First-principles data

| Crystal | System | Method | Remark | Length of the shortest adsorbate-to-surface Hf-Mo bond [angstrom] |
|---|---|---|---|---|
| Hf(NEt2)4 adsorbed on bare β-Mo2N(001) | non-dissociative adsorption, θ = 0.69 nm⁻² | rev-vdW-DF2 | the surface is metastable, as it has a lower form | 2.97 |
| Hf(OtBu)4 adsorbed on bare Mo(110) | non-dissociative adsorption, θ = 0.65 nm⁻² | vdW-DF2 | - | 2.88 |